First-principles data

* diamond cubic Si (Fd-3m), defect pair of Pt at a substitutional site and Te at a substitutional site (PtSi–TeSi), charge +1, spin 1/2, about Cs symmetry, nucleus: Si with 1 Pt at 2.32 Å and 3 Si at 2.33 to 2.41 Å, 2.32 Å from the atom with the most spin, mean of 2 alike: hybrid DFT (HSE06) (remark: the isotropic part lacks core polarization) ²⁹Si a_iso -20.9 MHz, A_dip(²⁹Si) (A∥ = A_iso + 2A_dip) -5.97 MHz
* 4H-SiC (P6₃mc), defect pair of a B-on-Si substitution and a Mg-on-Si substitution (BSi–MgSi), 4H polytype, charge -2, spin 1/2, on the quasi-cubic site of Si and the quasi-cubic site of Si, about C1 symmetry, nucleus: Si with 4 C at 1.87 to 1.90 Å, 1.87 Å from the atom with the most spin: hybrid DFT (HSE06) (remark: the isotropic part lacks core polarization) ²⁹Si a_iso 32.6 MHz, A_dip(²⁹Si) (A∥ = A_iso + 2A_dip) 0.77 MHz
* beta-Si₃N₄ (P6₃/m), defect pair of antisite Si on the N sublattice and antisite Si on the N sublattice (SiN–SiN), charge +1, spin 1/2, on the N site with 3 Si at a mean 1.73 Å and the N site with 3 Si at a mean 1.73 Å, about C3 symmetry, nucleus: Si with 4 Si at 2.20 to 2.43 Å, part of the defect, 2.43 Å from the atom with the most spin: PBEsol on HSE06 geometries (remark: this charge is never the stable one; the isotropic part lacks core polarization) ²⁹Si a_iso -77.0 MHz, A_dip(²⁹Si) (A∥ = A_iso + 2A_dip) -35.6 MHz
* alpha-quartz SiO₂, Cd-on-Si substitution (CdSi), charge +2, spin 2, about C2 symmetry, nucleus: Si with 4 O at 1.60 to 1.63 Å, 3.59 Å from the atom with the most spin, mean of 2 alike: PBEsol on HSE06 geometries (remark: a lower, rearranged state exists; the ground state is unsure; the isotropic part lacks core polarization) ²⁹Si a_iso 1.28 MHz, A_dip(²⁹Si) (A∥ = A_iso + 2A_dip) -0.12 MHz